Computed values

r2SCAN run on hexagonal gallium nitride, defect pair of silicon substituting for gallium and zinc substituting for gallium, charge 0, C1 symmetry, local vibrational mode: the 3rd highest of 8, mainly a stretch of N-Si (remark: may lie within the host's longitudinal optical band) finished: Δω_harm (²⁸Si→³⁰Si at defect Si) = -2.2 cm-1, harmonic wavenumber shift Δν for ¹⁵N-for-¹⁴N substitution at one nitrogen atom 1.78 Å from the defect's silicon = -14.4 cm-1